Calculated properties

According to r²SCAN + T-matrix and Boltzmann transport, In-site Rh in bixbyite indium oxide [No. 206] (In(S6) site, charge q = 0, n_def = 1e20 cm⁻³) (remark: this method missed its lab check) has an average rate of phonon scattering by defects at 0.5 THz of 0.0088 ns⁻¹, an average rate of phonon scattering by defects at 1 THz of 0.11 ns⁻¹, an average rate of phonon scattering by defects at 1.5 THz of 0.50 ns⁻¹, an average rate of phonon scattering by defects at 2 THz of 1.6 ns⁻¹, an average rate of phonon scattering by defects at 3 THz of 20 ns⁻¹ and an average rate of phonon scattering by defects at 4 THz of 28 ns⁻¹.
According to HSE06 (partly with r²SCAN force constants) + T-matrix and Boltzmann transport, substitutional H in cubic carbon (C) [No. 227] (neutral charge state, spin S = 1/2, off-site relaxation of hydrogen, concentration 1x10^20 cm^-3) (remark: the same calculation in r2SCAN missed its lab check; leaves out scattering by the defect's spin or reorientation; from a small supercell, whose images affect the defect strongly) has an average rate of phonon scattering by defects at 4 THz of 0.58 ns⁻¹, an average rate of phonon scattering by defects at 6 THz of 3.2 ns⁻¹, an average rate of phonon scattering by defects at 8 THz of 12 ns⁻¹, an average rate of phonon scattering by defects at 12 THz of 84 ns⁻¹, an average rate of phonon scattering by defects at 16 THz of 180 ns⁻¹ and an average rate of phonon scattering by defects at 24 THz of 120 ns⁻¹.
According to PBEsol (partly with r²SCAN force constants) + T-matrix and Boltzmann transport, Al-site B in zinc-blende aluminum arsenide [No. 216] (with 1 × 10²⁰ cm⁻³ of charge-neutral defects) (remark: the same calculation in r2SCAN missed its lab check) has an average rate of phonon scattering by defects at 0.5 THz of 0.011 ns⁻¹, an average rate of phonon scattering by defects at 1 THz of 0.22 ns⁻¹, an average rate of phonon scattering by defects at 1.5 THz of 1.7 ns⁻¹, an average rate of phonon scattering by defects at 2 THz of 11 ns⁻¹, an average rate of phonon scattering by defects at 3 THz of 80 ns⁻¹ and an average rate of phonon scattering by defects at 4 THz of 89 ns⁻¹.
At the PBEsol (partly with r²SCAN force constants) + T-matrix and Boltzmann transport level, interstitial Si in zinc-blende InP [F-43m] (charge +2, no free-carrier scattering, 1e20 defects/cm³) (remark: the same calculation in r2SCAN missed its lab check on dopants that give free carriers; the defect's scattering is probably a little low) shows an average rate of phonon scattering by defects at 0.5 THz of 0.014 ns⁻¹, an average rate of phonon scattering by defects at 1 THz of 1.1 ns⁻¹, an average rate of phonon scattering by defects at 1.5 THz of 36 ns⁻¹, an average rate of phonon scattering by defects at 2 THz of 85 ns⁻¹ and an average rate of phonon scattering by defects at 3 THz of 290 ns⁻¹.